formula  space group  functional  heat of formation [eV per atom]  measured
PbHfF8  I-4m2, no. 119  r2SCAN+rVV10  -3.09  -
InHf2SbO8  C2/m, no. 12  DFT (r2SCAN)  -2.74  -
RbAu4Sn5  P63/mmc, no. 194  DFT (r2SCAN)  -0.17  -
PtGe2 (platinum digermanide)  Pnnm, no. 58  DFT-PBE  -0.34  -
Rb3Cu3As2  R-3m  r2SCAN+rVV10  -0.35  -
AcIr2As  P6222, no. 180  DFT (r2SCAN)  -0.81  -
LaNiSi  P4/nmm, no. 129  DFT (r2SCAN)  -0.73  -
CaAc3H11  R3m, no. 160  DFT (r2SCAN)  -0.66  -
ZrAs2O7  P21/c  DFT (r2SCAN)  -2.05  -
smithsonite (zinc(II) carbonate)  -  DFT (r2SCAN)  -1.57  formation enthalpy = -812.78 kJ/mol (298.15 K)
RbCdPO4  P63, no. 173  r2SCAN+rVV10  -2.21  -
BeAlB3O7  P-43m, no. 215  DFT (r2SCAN)  -2.84  -